Compound, System, Method, Remark, net Bader charge of the hafnium atom in the ground state [e], "Bader atomic charge q(Hf) in the core-hole final state, hole charge counted [e]", Bader electron gain ΔN of the adsorbate in response to core ionization (overestimates the transferred charge)
am-HfO₂ with a surface OH concentration of 6.7 per nm², "Hf atom (in Cl3Hf; bonded to 3 Cl, and to 2 O of the surface) of the adsorbed product of the step O-H* + HfCl4 → O-HfCl3* + HCl, coverage 0.84 per nm²", r2SCAN on r2SCAN+rVV10 geometries, "one small patch, and a learned potential made the glass; the product may have lower forms", 2.45, 2.52, 0.40